low-density amorphous form of SiO₂, one H2 molecule, at one cell's lowest site, centred 3.05 Å from the nearest atom of the undisturbed glass, closest contact H to O 2.75 Å; r2SCAN on r2SCAN+rVV10 geometries (remark: not checked against measurements; the glass is a bond-switching model); solution energy E_sol (gas-phase reference, negative = bound): -0.05 eV
Ru (ruthenium) (P6₃/mmc), Br–vacancy complex, Br next to 12 Ru, including the vacancy's formation, Br taken from HBr with release of H2; RPBE on rescaled r2SCAN geometries (remark: not checked against measurements); solution energy without ZPE correction: 4.60 eV; solution energy including r2SCAN zero-point energy: 4.60 eV
Li interstitial in a-Na₂Si₂O₅, charge +1, Fermi level at mid-gap, mean over cells' lowest sites; HSE06 on r2SCAN geometries (remark: not checked against measurements; a learned potential made the glass); insertion energy relative to an isolated Li atom: -4.03 eV
W₂C (ditungsten carbide) (P3̄1m), Ag_{W} defect; r2SCAN (remark: not checked against measurements); Ag impurity formation energy, referenced to bulk Ag and bulk W: 2.43 eV
RuAl (ruthenium aluminide) (Pm3̄m), Ag_{Ru} defect; PBEsol on r2SCAN geometries (remark: not checked against measurements); Ag impurity formation energy, referenced to bulk Ag and bulk Ru: 0.45 eV
Ni₃Si (trinickel silicide) (Pm3̄m), N bound to the Si vacancy, N next to 1 Si and 4 Ni, including the vacancy's formation, N taken from NH3 with release of H2, removed Si referred to the pure element; r2SCAN (remark: not checked against measurements); solution energy without ZPE correction: 5.54 eV; heat of solution with zero-point correction: 5.13 eV
an extra Mo atom in amorphous Al2O3, charge +1, Fermi level at mid-gap, mean over cells' lowest sites; HSE06 on r2SCAN geometries (remark: not checked against measurements; a learned potential made the glass; the glass settled further in some cells); insertion energy relative to an isolated Mo atom: -1.87 eV
Ni₃Al (trinickel aluminide) (Pm3̄m), O bound to the Al vacancy, O next to 4 Ni and 1 Al, including the vacancy's formation, O taken from H2O with release of H2, removed Al referred to the pure element; r2SCAN (remark: not checked against measurements; run without spin, though r2SCAN would give the crystal moments); solution energy without ZPE correction: 4.81 eV; heat of solution with zero-point correction: 4.59 eV
Pb interstitial in a-Al₂O₃, charge +3, Fermi level at mid-gap, mean over cells' lowest sites; r2SCAN (remark: not checked against measurements; a learned potential made the glass; charge or spin leaves the guest in some cells; the glass settled further in some cells); heat of solution relative to bulk Pb: 4.60 eV; insertion energy relative to an isolated Pb atom: 1.79 eV
Ta₂O₅ in non-crystalline form, one H2 molecule, at one cell's lowest site, centred 2.5 Å from the nearest atom of the undisturbed glass, closest contact H to O 2.18 Å; PBE0-D3(BJ) on r2SCAN+rVV10 geometries (remark: not checked against measurements; a learned potential made the glass); solution energy E_sol (gas-phase reference, negative = bound): -0.09 eV
Ti₅Si₃ (pentatitanium trisilicide) (P6₃/mcm), Al_{Si} defect, rich limits set by the pure elements or spontaneous vacancies, ignoring other compounds; r2SCAN (remark: not checked against measurements); Al impurity formation energy in the Ti-rich limit, referenced to bulk Al: -0.80 eV; Al impurity formation energy in the Si-rich limit, referenced to bulk Al: 1.37 eV
an extra Zn atom in amorphous silicon oxycarbide with 9% C and no H, charge +2, Fermi level at mid-gap, mean over cells' lowest sites; r2SCAN+rVV10 on r2SCAN geometries (remark: not checked against measurements; the glass is a bond-switching model); heat of solution relative to bulk Zn: 2.86 eV; insertion energy relative to an isolated Zn atom: 1.18 eV
PSG with a cation fraction P/(P + Si) of 1/9 (model Si₃₂P₄O₇₄), one H2O molecule, at one cell's lowest site, centred 2.42 Å from the nearest atom of the undisturbed glass, closest contact H to O 1.67 Å; r2SCAN on r2SCAN+rVV10 geometries (remark: not checked against measurements; the glass is a bond-switching model); solution energy E_sol (gas-phase reference, negative = bound): -0.40 eV
interstitial Mg in amorphous SiBCN containing 8% H, charge 0, mean over cells' lowest sites; r2SCAN (remark: not checked against measurements; the glass is a bond-switching model; the guest binds to a flaw of the glass in some cells); heat of solution relative to bulk Mg: -3.15 eV; insertion energy relative to an isolated Mg atom: -4.86 eV
amorphous Si₄₀O₄₀N₁₈C₁₀H₁₄ cell representing SiOCN with 11 at.% H, one He atom, at one cell's lowest site, centred 2.91 Å from the nearest atom of the undisturbed glass, closest contact He to H 2.92 Å; PBE0-D3(BJ) on r2SCAN+rVV10 geometries (remark: not checked against measurements; the glass is a bond-switching model); solution energy E_sol (gas-phase reference, negative = bound): -0.05 eV
TiO₂ in non-crystalline form, one He atom, at one cell's lowest site, centred 2.49 Å from the nearest atom of the undisturbed glass, closest contact He to O 2.52 Å; PBE0-D3(BJ) on r2SCAN+rVV10 geometries (remark: not checked against measurements; a learned potential made the glass); solution energy E_sol (gas-phase reference, negative = bound): 0.10 eV
Ir (iridium) (Fm3̄m), Co_{Ir} defect; RPBE on r2SCAN geometries (remark: not checked against measurements); heat of solution of Co from bulk cobalt: -0.01 eV
Pd (palladium) (Fm3̄m), Cᵢ defect, most stable site, C next to 6 Pd, C taken from CH4 with release of H2; RPBE on rescaled r2SCAN geometries (remark: the same calculation in r2SCAN missed its lab check on heats of solution; run without spin, though r2SCAN would give the crystal moments); solution energy without ZPE correction: 1.83 eV; solution energy including r2SCAN zero-point energy: 1.28 eV
W interstitial in a-TiN, relaxed from the largest voids, mean over sites; r2SCAN (remark: not checked against measurements; a learned potential made the glass; the glass settled further at some sites); heat of solution relative to bulk W: 1.56 eV
an extra Mo atom in organosilicate glass (SiCOH) with two methyl groups to three Si, charge +1, Fermi level at mid-gap, mean over cells' lowest sites; PBEsol on r2SCAN geometries (remark: not checked against measurements; the glass is a bond-switching model); heat of solution relative to bulk Mo: 5.21 eV; insertion energy relative to an isolated Mo atom: -1.91 eV
WC (tungsten carbide) (P6̄m2), Ag_{W} defect, rich limits set by the pure elements or spontaneous vacancies, ignoring other compounds; PBEsol on r2SCAN geometries (remark: not checked against measurements); Ag impurity formation energy in the W-rich limit, referenced to bulk Ag: 5.68 eV; Ag impurity formation energy in the C-rich limit, referenced to bulk Ag: 5.18 eV
Mo interstitial in a-MoN, relaxed from the largest voids, mean over sites; RPBE on r2SCAN geometries (remark: not checked against measurements; a learned potential made the glass); heat of solution relative to bulk Mo: 0.70 eV
an extra Li atom in amorphous Ga2O3, charge +1, Fermi level at mid-gap, mean over cells' lowest sites; r2SCAN+rVV10 on r2SCAN geometries (remark: not checked against measurements; a learned potential made the glass); heat of solution relative to bulk Li: -3.60 eV; insertion energy relative to an isolated Li atom: -5.22 eV
CuAl₂ (copper dialuminide) (I4/mcm), B bound to the Al vacancy, B next to 4 Al and 4 Cu, including the vacancy's formation, B taken from α-rhombohedral B, removed Al referred to the pure element; RPBE on rescaled r2SCAN geometries (remark: not checked against measurements); solution energy without ZPE correction: 1.96 eV
Al3Sc (Pm-3m), Ga on Al's site, rich limits set by the pure elements or spontaneous vacancies, ignoring other compounds; optB86b-vdW on r2SCAN geometries (remark: not checked against measurements); Ga impurity formation energy in the Al-rich limit, referenced to bulk Ga: -0.06 eV; Ga impurity formation energy in the Sc-rich limit, referenced to bulk Ga: -0.70 eV
Si₄₂C₁₀O₆₄ model of amorphous silicon oxycarbide containing 9 at.% carbon and no hydrogen, one CO2 molecule, at one cell's lowest site, centred 2.9 Å from the nearest atom of the undisturbed glass, closest contact C to O 2.88 Å; rev-vdW-DF2 on r2SCAN+rVV10 geometries (remark: not checked against measurements; the glass is a bond-switching model; for the intact gas, which may also react with the glass); solution energy E_sol (gas-phase reference, negative = bound): -0.46 eV
Ta₂N (ditantalum nitride) (P3̄1m), Ru_{N} defect, the lowest of the inequivalent sites; r2SCAN (remark: not checked against measurements); solution energy of Ru relative to bulk Ru and N₂: 7.42 eV
Li interstitial in a-Ta₃N₅, charge +1, Fermi level at mid-gap, mean over cells' lowest sites; r2SCAN+rVV10 on r2SCAN geometries (remark: not checked against measurements; a learned potential made the glass); heat of solution relative to bulk Li: -2.89 eV; insertion energy relative to an isolated Li atom: -4.51 eV
Al₂O₃ in non-crystalline form, one Kr atom, at one cell's lowest site, centred 0.66 Å from the nearest atom of the undisturbed glass, closest contact Kr to O 2.94 Å; rev-vdW-DF2 on r2SCAN+rVV10 geometries (remark: not checked against measurements; a learned potential made the glass; bonds of the glass change); solution energy E_sol (gas-phase reference, negative = bound): 2.40 eV
CoSi2 (Fm-3m), interstitial W; RPBE on r2SCAN geometries (remark: not checked against measurements); heat of solution of W from bulk tungsten: 0.75 eV
Co (cobalt) (Fm3̄m), Oᵢ defect, ferromagnetic, most stable site, O next to 6 Co, O taken from H2O with release of H2; PBEsol on rescaled RPBE geometries (remark: the same calculation in RPBE missed its lab check on heats of solution); solution energy without ZPE correction: 2.22 eV; energy of solution E_sol corrected for zero-point vibrations using RPBE frequencies: 1.99 eV
Ti₂N (dititanium nitride) (P4₂/mnm), Siᵢ defect; PBEsol on r2SCAN geometries (remark: not checked against measurements; a lower, disordered structure isn't counted; it pushes an atom of N off its site); heat of solution of Si from bulk silicon: 2.94 eV